First-principles data

| compound | case | method | remark | average distance between the defect Si atom and 2 neighboring C atoms [angstrom] |
|---|---|---|---|---|
| 4H-CSi | Si self-interstitial (Si(i)), 4H polytype, charge -2, C1 symmetry | PBEsol at r²SCAN's lattice | further local modes may be missing | 1.861 |